First-principles data

Compound  System  Functional  Remark  Result
α-quartz SiO₂  palladium diffusing interstitially, path: the lowest for long-range travel along one line, charge +1  GGA-PBEsol  a rival form or path lies close; not checked against measurements  migration volume (positive if pressure raises the barrier) 6.1 Å³
outward migration of nitrogen at Rh(111)  1.8 N atoms/nm², from its most stable site 2.15 to 4.3 Å deep to that up to 2.15 Å deep  BEEF-vdW + harmonic transition-state theory on rescaled rev-vdW-DF2 geometries and vibrations  -  log10 of the rate constant in s⁻¹ (200 °C) -4.2; log10 of the rate constant in s⁻¹ (300 °C) -1.2; log10 of the rate constant in s⁻¹ (400 °C) 0.9
amorphous gallium zinc oxide with an atomic Ga:Zn ratio of 1:2  O atom (bonded to 2 Ga and 1 Zn; 3.84 Å from the defect) at an O vacancy (charge +2; the missing O was bonded to 4 Zn; nearest metals Zn at 2.2 Å, Zn at 2.6 Å, Zn at 3.0 Å, Ga at 3.1 Å and Zn at 3.2 Å)  LAK on r2SCAN geometries  such values missed their lab check; a learned potential made the glass  quadrupole coupling C_Q of ¹⁷O 4.72 MHz
a-InGaZnO₄ (cooling rate 270 K/ps)  In atom (bonded to 6 O; 2.08 Å from the defect) at an O vacancy holding one H (charge +1; as H on metal; the missing O was bonded to 1 In, 1 Ga and 2 Zn; nearest metals Ga at 1.9 Å, Zn at 2.0 Å, In at 2.1 Å, Zn at 2.6 Å and Ga at 3.5 Å)  LAK on r2SCAN geometries  such values missed their lab check, which had only other elements; a learned potential made the glass  quadrupole coupling C_Q of ¹¹⁵In 268 MHz
CH₄ on Al/Rh-terminated RhAl(110)  -  detailed balance with unit sticking on optB88-vdW//rev-vdW-DF2  the same calculation in rev-vdW-DF2 missed its lab check on binding energies  log10 of the desorption rate constant in s⁻¹ (200 °C) 11.0; log10 of the desorption rate constant in s⁻¹ (300 °C) 11.1; log10 of the desorption rate constant in s⁻¹ (400 °C) 11.1
aqueous reaction H2O + [Si(OH)3(OGa(OH)3)]⁻ → Si(OH)4 + [Ga(OH)4]⁻  undissociated molecules at 1 mol/L in pure water, no explicit solvent  LC-ωPBE-D3(BJ)/SMD//B3LYP-D4  checked against only a few measurements  Gibbs energy of reaction at 25 °C 19.1 kJ/mol
bare (110)-oriented tungsten surface  Si atom (in C6H15NSi; bonded to 2 H and N, and to 3 W of the surface) of reacted SiH3(NiPr2) (split into C6H16NSi (on W) and H (on W)), coverage 0.88 per nm²  r2SCAN on r2SCAN+rVV10 geometries  other products may be lower  Bader charge of Si (ground state) 1.85 e; Bader charge of Si (with the core hole, counting its charge) 0.90 e; adsorbate's gain of Bader electrons with the core hole (which overstates the charge transfer) 1.24
gaseous Mo(cyclo[C(CH2CH2)CHCHCHCHCH])(PhEt)  PhEt: ethylbenzene  ωB97M-V//ωB97X-D3(BJ)  -  ground-state spin multiplicity 2